Calculated properties

According to transition-state theory on rev-vdW-DF2//r²SCAN+rVV10, the reaction MoCl5 → MoCl4* + Cl* at a full inhibitor layer of bis(dimethylamino)dimethylsilane (bound by SiMe2(NMe2)2 → SiC6H17N2* + ½ H2; 2.0 per nm²), less one molecule per cell, on bare Mo(110) (1.54 nm² cell, gas at 10 Pa) (remark: not checked against measurements; an upper limit; its electronic state is in doubt; other bonds change too; with estimated vibrations) has a log10 of the net rate per site in s⁻¹, ignoring competing reactions (250 °C) of 4.1, a log10 of the net rate per site in s⁻¹, ignoring competing reactions (400 °C) of 4.1 and a log10 of the net rate per site in s⁻¹, ignoring competing reactions (550 °C) of 4.0.
According to transition-state theory on r²SCAN+rVV10, the etch step (*Si)SiCl3 + *Ge-Cl → *Si-*Ge + SiCl4(g), where the two that stay were already bonded before the step (SiCl4 leaving, with a neighbour's Cl; once the site has reacted with 2 HCl) on Si<sub>0.5</sub>Ge<sub>0.5</sub>(100) 2×1 with a single Cl bonded to each dimer atom (1.22 nm² cell) (remark: this method missed its lab check on barriers; includes the strain of a crowded layer; one random arrangement of the alloy) has a log10 of the rate constant of crossing the barrier in s⁻¹ (25 °C) of -8.3, a log10 of the rate constant of crossing the barrier in s⁻¹ (250 °C) of 1.0 and a log10 of the rate constant of crossing the barrier in s⁻¹ (600 °C) of 5.9.
According to r²SCAN+rVV10, tricarbonyl(1,3-cyclohexadiene)ruthenium adsorbed on amorphous Si2N2O with 1.7 NH2, 3.4 OH and 3.4 NH per nm² (coverage 0.85 per nm², intact) (remark: not checked against measurements; one small patch, and a learned potential made the glass; the surface is metastable, as it has a lower form) has an adsorption energy (negative if bound) of -0.81 eV.
At the PBE0-D3(BJ)/SMD//B3LYP-D4 with no outer waters level, the aqueous conversion of [In(H2NSO3)(H2O)5]²⁺ (octahedral, singlet, ligand bound by 1 amide N) to [In(H2NSO3)(H2O)6]²⁺ (pentagonal bipyramidal, singlet, ligand bound by 1 amide N) (balanced by liquid water; ligand, in any protonation state: sulfamate) (remark: not checked against measurements) shows a standard Gibbs energy change at 25 °C of 24.7 kJ/mol.
According to r²SCAN, an In atom (bonded to 5 O at 2.08 to 2.18 Å) in non-crystalline In–Ga–Zn oxide with [In]:[Ga]:[Zn] = 2:1:1 (defect-free, quenched sample 3) (remark: such values missed their lab check, which had only other elements; a learned potential made the glass) has a quadrupole coupling C_Q of ¹¹⁵In of -146 MHz and a field-gradient asymmetry η of 0.36.
According to HSE06 at r²SCAN's lattice, a nearest-neighbor Bi<sub>Si</sub>–F<sub>i</sub> pair in Si (charge 0, C3v symmetry) has a bond length F-Si (at the defect, 64-site cell, one k-point) of 1.718 Å.
At the r²SCAN level, an In atom (bonded to 6 O; 2.73 Å from the defect) at interstitial H (charge -1; as a hydroxyl; nearest metals Zn at 2.4 Å, Zn at 2.5 Å, In at 2.6 Å, In at 2.6 Å and In at 2.7 Å) in non-crystalline In–Ga–Zn oxide with [In]:[Ga]:[Zn] = 2:1:3 (remark: such values missed their lab check, which had only other elements; a learned potential made the glass; metals trap two of the electrons, and in HSE06 such forms are almost never as stable as charge +1; includes a lasting rearrangement of the glass) shows a quadrupole coupling C_Q of ¹¹⁵In of 191 MHz and a field-gradient asymmetry η of 0.44.
At the LDA level, polar o-Hf<sub>0.5</sub>Zr<sub>0.5</sub>O<sub>2</sub> with 9.38% of the cations replaced by Ni and 4.69% of the O sites left vacant as compensation (stress-free, one quasi-random Zr15Hf14Ni3O61 cell, uniform polarization reversal through the tetragonal structure) (remark: not checked against measurements) shows a switching barrier of 32.7 meV per formula unit and an energy of the reversed state relative to the start, with the dopants left in place of 23.0 meV per formula unit.
According to LAK on r²SCAN geometries, an H atom (neighbours Zn at 1.79 Å (which has 4 O), Zn at 1.97 Å (4 O), In at 2.18 Å (5 O); nearest O at 2.37 and 2.52 Å) at interstitial H (charge 0; as H on metal; nearest metals Zn at 1.8 Å, Zn at 2.0 Å, In at 2.2 Å, Zn at 3.1 Å and Zn at 3.1 Å) in a-InZnO (In:Zn = 1:2) (remark: a learned potential made the glass; the structure isn't a minimum in HSE06; this form is never the stable one in HSE06) has an isotropic ¹H hyperfine coupling of 579 MHz, a principal ¹H hyperfine value (smallest in size) of 577 MHz, a principal ¹H hyperfine value (middle in size) of 578 MHz and a principal ¹H hyperfine value (largest in size) of 582 MHz.
At the r²SCAN+rVV10 level, Mg-doped, O-deficient tetragonal ZrO<sub>2</sub> (P42/nmc) with Mg on 3.12% of cation sites and compensating vacancies on 1.56% of O sites (clamped to the polar phase's (111) plane at +1% biaxial strain, in its own lowest orientation, one quasi-random Zr31MgO63 cell) shows a mean Bader charge of Mg of 1.77 e, a mean Bader charge of Zr of 2.69 e and a mean Bader charge of O of -1.35 e.
At the GGA-PBEsol level, the band of the symmetric Hf-O stretch of O bonded to two Hf (mixed with the skeletal bend at Hf bonded to three Cl and two O; one mode per cell) at the reacting site after the step Hf-O-H* + HfCl4 → Hf-O-HfCl3* + HCl (earlier: HfCl4 binds at O-H and loses Cl as HCl, then H2O replaces the grafted group's Cl with OH, releasing HCl (three times)) on Q³ α-cristobalite SiO<sub>2</sub>(101) surface (4.9 SiOH nm⁻²) (1.6 nm² cell) (remark: such values missed their lab check in r2SCAN+rVV10; the product may have lower forms; less sure, as it couples to atoms that were held) shows a harmonic wavenumber of 617 cm-1.
At the harmonic transition-state theory on rev-vdW-DF2 level, C<sub>2</sub>H<sub>2</sub>* ⟶ CHC* + H* at the Si-terminated (011) facet of RhSi (MnP structure type, lattice constants b < a < c) (remark: this method missed its lab check on barriers) shows a log10 of the forward rate constant in s⁻¹ (200 °C) of 1.0, a log10 of the forward rate constant in s⁻¹ (300 °C) of 3.2, a log10 of the forward rate constant in s⁻¹ (400 °C) of 4.7, a log10 of the backward rate constant in s⁻¹ (300 °C, per site at unit coverages) of 8.4 and a log10 of the reaction probability per collision from the gas (300 °C) of 0.0.
According to harmonic transition-state theory on r²SCAN+rVV10//rev-vdW-DF2, the step H<sub>2</sub>O* + Cl* → HCl* + OH* on the Si-terminated (111) facet of the C54 phase of TiSi<sub>2</sub> (remark: the same calculation in rev-vdW-DF2 missed its lab check on barriers) has a log10 of the forward rate constant in s⁻¹ (200 °C, per site at unit coverages) of 8.7, a log10 of the forward rate constant in s⁻¹ (300 °C, per site at unit coverages) of 9.3, a log10 of the forward rate constant in s⁻¹ (400 °C, per site at unit coverages) of 9.7 and a log10 of the backward rate constant in s⁻¹ (300 °C, per site at unit coverages) of 10.9.
At the r²SCAN-D4//PBE0-D3(BJ) level, the gas-phase reaction Hf(N(CH3)2)3Cp → Hf(N(CH3)2)2(CH3N)Cp + CH3 (remark: not checked against measurements) shows a reaction enthalpy at 298 K of 290.7 kJ/mol.
According to scalar-relativistic r²SCAN, a free pair of neutral lithium and beryllium atoms (lowest electronic state found, positive if the Be end is positive) has a dipole moment (1.2 Å apart) of -1.93 D, a dipole moment (1.3 Å apart) of -3.08 D, a dipole moment (1.4 Å apart) of -3.01 D, a dipole moment (1.5 Å apart) of -2.98 D, a dipole moment (1.6 Å apart) of -2.98 D and a dipole moment (1.8 Å apart) of -3.18 D.
At the LC-ωPBE-D3(BJ)/SMD//B3LYP-D4 level, neutral Ga–Sb bond hydrolysis in Ga(OH)<sub>2</sub>(H<sub>2</sub>O)–SbH<sub>2</sub> (GaSb cluster model) in water (3 further explicit waters, in pure water, hydrolysis) (remark: this method missed its lab check; the change with temperature is unreliable; the metal has fewer neighbors than in many solids, so may react far more easily than its film; the metal may hold too few waters; ωB97M-V's barriers on metals are below measured ones) shows a log10 of the Eyring rate per bond in s⁻¹ (80 °C, in pure water) of -1.1 and a log10 of the Eyring rate per bond in s⁻¹ (160 °C, in pure water) of -0.3.
At the HISS level, Te<sub>O</sub> in monoclinic Ga<sub>2</sub>O<sub>3</sub> (on the O site with 3 Ga neighbours at a mean 1.91 Å, net spin 0 μB at charge +2 and 1 μB at charge +1) (remark: a lower electronic state was found; one charge is never the lowest (negative U); one vibration describes it poorly; the host also self-traps holes; such values missed their lab check) shows an emission width at 0 K (hole capture at charge +1) of 0.42 eV.
At the r²SCAN level, 3C-SiC (F-43m) containing 3.0×10²¹ cm⁻³ of substitutional Bi_C (6.25% of the C sublattice) (periodic array of neutral dopants, at the undoped r2SCAN lattice, no spin-orbit coupling) (remark: not checked against measurements) shows a Fermi level above the conduction band edge (undoped host with as many electrons in rigid bands) of 0.960 eV and a density of states at the Fermi level (undoped host with as many electrons in rigid bands) of 5.6e+21 per eV per cm³.
According to rev-vdW-DF2, Al/Ni-terminated NiAl(110) with adsorbed P2 (remark: some starts fell apart, so it may be short-lived) has a net Bader charge on the adsorbate of -1.40 e, a work function change on adsorption (one adsorbate per 0.94 nm²) of 0.09 eV and a highest harmonic wavenumber of the adsorbate of 387 cm-1.
At the ωB97M-V//r²SCAN+rVV10 level, a full inhibitor layer of ethanethiol (bound by EtSH + OH* → C2H5S* + H2O) on amorphous Al<sub>2</sub>O<sub>3</sub> with 7.2×10¹⁴ OH/cm² (1.11 nm² cell, 4.5 molecules per nm²) (remark: r2SCAN+rVV10 missed its lab check on layers' densities and losses; one patch of a glass that a learned potential made; the full layer is unfavourable at 200 °C and 100 Pa; the slab has a lower form) shows a mean reaction energy per molecule of 0.16 eV and a reaction energy of putting back the most weakly held molecule of 0.07 eV.
According to GGA-PBEsol, anatase TiO2 with 1 Y for Ti and 1 V for Ti in 8 formula units (lowest arrangement found, stress-free, space group Cm) (remark: not checked against measurements; functionals give different space groups) has a calculated band gap of 1.84 eV.
At the r²SCAN-D4//PBE0-D3(BJ) level, the gas-phase reaction GaBr3 + HF → GaFBr2 + HBr (remark: not checked against measurements; the saddle lies below the separated products; the barrier from the reactants' complex may be much higher) shows an activation enthalpy at 298 K (one step, from separated reactants) of 4.8 kJ/mol.
At the r²SCAN level, Cu migration by the interstitial mechanism in W (space group Pm-3n) shows a Bader charge of Cu (at the transition state) of -0.71 e, a magnetic moment of Cu (at the transition state) of 0.0 μB, a relaxation volume (at the transition state) of 16.3 Å³ and a shortest Cu-W distance (at the transition state) of 2.13 Å.
At the RPBE on r²SCAN+rVV10 geometries level, Cd adatom on a free-standing 1H-WS<sub>2</sub> monolayer containing a single top-layer S vacancy (remark: not checked against measurements; assumes that the spin changes freely) shows a barrier to pass through the sheet from where it lands (from above) of 6.89 eV and a barrier to pass through the sheet from where it lands (from below) of 7.53 eV.
At the HSE06 (relaxed in HSE06) + transition-state theory with r²SCAN prefactors level, H interstitial in 2:1:2 (In:Ga:Zn) amorphous In-Ga-Zn oxide (mean over samples) (remark: a learned potential made the glass; the activation energy is too high, to judge by measurements) shows a log10 of the defect's diffusivity in cm²/s (charge +1, at 100 °C) of -18.3, a log10 of the defect's diffusivity in cm²/s (charge +1, at 200 °C) of -14.7, a log10 of the defect's diffusivity in cm²/s (charge +1, at 300 °C) of -12.3 and a log10 of the defect's diffusivity in cm²/s (charge +1, at 400 °C) of -10.7.
According to r²SCAN with HSE06 band edges, Hf on Zr's site in ZrO2 (space group Pca21) (in the growth that favours it most, with chemical potentials relative to the elements of -0.68 eV for Hf and -0.46 eV for Zr) (remark: not checked against measurements) has a formation energy with Fermi level at valence band top (charge +2) of -1.11 eV, a formation energy with Fermi level at valence band top (charge 0) of 0.07 eV and a formation energy with Fermi level in mid gap of 0.07 eV.
At the harmonic transition-state theory on r²SCAN+rVV10//rev-vdW-DF2 level, the surface reaction Ti(NH<sub>3</sub>)I<sub>4</sub>(ads) → Ti(NH<sub>2</sub>)(HI)I<sub>3</sub>(ads) on TiN(100) with N/Ti termination (remark: the same calculation in rev-vdW-DF2 missed its lab check on barriers; further bonds break past the saddle) shows a log10 of the forward rate constant in s⁻¹ (200 °C) of -10.9, a log10 of the forward rate constant in s⁻¹ (300 °C) of -6.6 and a log10 of the forward rate constant in s⁻¹ (400 °C) of -3.6.
At the ωB97X-D3(BJ) level, the transition state of the gas-phase silylation SiCl(CH3)3 + Si2H6 → CH3SiCl(CH3)SiH3 + SiH3CH3 (singlet path) shows a magnitude of the imaginary frequency of 310 cm-1, a Si-Si distance (additional bond between the two reactants) of 2.48 Å, a Si-Si Mayer bond order (additional bond between the two reactants) of 0.48, a Cl-Si distance (additional bond between the two reactants) of 2.85 Å, a Cl-Si Mayer bond order (additional bond between the two reactants) of 0.15 and a total Hirshfeld charge on the first reactant's atoms of -0.09 e.
At the optB88-vdW//r²SCAN+rVV10 level, the reaction Hhfac → C5HF6O2* + H* (by C-H scission; Hhfac = hexafluoroacetylacetone (enol)) on bare Ru(0001) (1.01 nm² cell) (remark: not checked against measurements) shows a reaction energy (from the separated reactants to the adsorbed products) of -2.10 eV.
According to optB88-vdW//rev-vdW-DF2, the surface reaction MoO<sub>2</sub>(NH<sub>2</sub>)Br<sub>2</sub>(ads) → MoO<sub>2</sub>Br<sub>2</sub>(ads) + NH<sub>2</sub>(ads) on Mo/N-terminated β-Mo<sub>2</sub>N(001) (remark: the same calculation in rev-vdW-DF2 missed its lab check; further bonds break past the saddle) has an activation barrier from the adsorbed reactant of 0.56 eV.
At the HSE level, a nearest-neighbor N<sub>O</sub>–V<sub>O</sub> pair in rutile SnO<sub>2</sub> (space group P4<sub>2</sub>/mnm, no. 136) (charge +2, spin 1/2, about C2v symmetry, nucleus: Sn with 4 O at 1.96 to 2.04 Å and 1 N at 2.07 Å, 2.07 Å from the atom with the most spin, mean of 2 alike) (remark: the isotropic part lacks core polarization) shows an isotropic ¹¹⁹Sn hyperfine coupling a of 440 MHz and an axial ¹¹⁹Sn hyperfine coupling b (A∥ = a + 2b) of 10.6 MHz.
According to CCSD(T)//ωB97X-D3(BJ), the gas-phase ion-pair formation e⁻ + Mg(iPr)Cl → MgCl⁻ + iPr⁺ + e⁻ (remark: not checked against measurements) has a thermochemical threshold energy at 0 K of 8.07 eV.